Simulation summary

Crystal & System & Theory & Remark & Average cation Bader charge in cation layer 1 [e] & Average cation Bader charge in cation layer 2 [e] & Average cation Bader charge in cation layer 3 [e] & Average cation Bader charge in cation layer 4 [e] & Average cation Bader charge in cation layer 5 [e] & Average cation Bader charge in cation layer 6 [e] \\
\hline
a shorted capacitor of tetragonal (P4mm) BaTiO3 (001) between NiO2-ended LaNiO3(001) electrodes & 17 cation planes thick, ending in BaO, cubic perovskite LaNiO3 strained to fit the film, abrupt single-domain model, planes counted from the interface that the polarization points away from & r2SCAN+rVV10 & not checked against measurements & 1.57 & 2.29 & 1.56 & 2.30 & 1.56 & 2.30 \\